DFT results

Compound, Symmetry, Case, Functional, Remark, Result
HfZrO4, Pc, "F on O's site next to Y on Hf's site, polar orthorhombic phase, Hf and Zr in alternate (001) planes, charge +1, spin 1/2, on the O site with 2 Hf and 1 Zr at a mean 2.11 Å, about C1 symmetry", DD-PBE0 on HSE06 geometries, "a lower, rearranged state exists", total spin-up minus spin-down population of the F atoms 0.00 electrons; total spin-up minus spin-down population of the Hf atoms -0.01 electrons; total spin-up minus spin-down population of the O atoms 1.04 electrons; total spin-up minus spin-down population of the Y atoms 0.00 electrons; total spin-up minus spin-down population of the Zr atoms -0.03 electrons
β-Ga2O3, "C2/m, no. 12", "Li_Ga–F_O center, q = +2, S = 3/2, Ga site (4 O neighbors, d_avg = 1.84 Å) and O site (4 Ga neighbors, d_avg = 2.01 Å), near-Cs symmetry", HSE06 hybrid DFT, the ground state is unsure, total spin-up minus spin-down population of the F atoms 0.00 electrons; total spin-up minus spin-down population of the Ga atoms -0.06 electrons; total spin-up minus spin-down population of the Li atoms -0.01 electrons; total spin-up minus spin-down population of the O atoms 3.06 electrons
bixbyite In2O3, "Ia-3, no. 206", "F_i–Mo_In center, net charge +1, electron spin 1/2, host In site with 6 bonds to O averaging 2.19 Å, symmetry close to C1", PBEsol on HSE06 geometries, -, total spin-up minus spin-down population of the F atoms 0.02 electrons; total spin-up minus spin-down population of the In atoms 0.07 electrons; total spin-up minus spin-down population of the Mo atoms 0.72 electrons; total spin-up minus spin-down population of the O atoms 0.19 electrons
c-Si, -, "F_i–Se_Si center, net charge 0, electron spin 1/2, roughly Cs local symmetry", HSE06 hybrid DFT, probably depends on the cell's size; sensitive to the k-mesh, total spin-up minus spin-down population of the F atoms 0.02 electrons; total spin-up minus spin-down population of the Se atoms 0.03 electrons; total spin-up minus spin-down population of the Si atoms 0.95 electrons